Computed values

According to r²SCAN, La2AgAl3 (space group Cm) has a plasma frequency of 2.00 eV, a rms Fermi velocity of 3.31 ×10⁵ m/s, a resistivity times mean free path of 45.4 ×10⁻¹⁶ Ω m², a lowest plasma frequency of 1.87 eV, a highest plasma frequency of 2.24 eV and a resistivity times mean free path along best axis of 36.1 ×10⁻¹⁶ Ω m².
According to r²SCAN, Pd15PtCu4 (space group P4/mmm, #123) has a plasma frequency of 5.19 eV, a rms Fermi velocity of 3.64 ×10⁵ m/s, a resistivity times mean free path of 8.62 ×10⁻¹⁶ Ω m², a lowest plasma frequency of 4.80 eV, a highest plasma frequency of 5.37 eV and a resistivity times mean free path along best axis of 7.99 ×10⁻¹⁶ Ω m².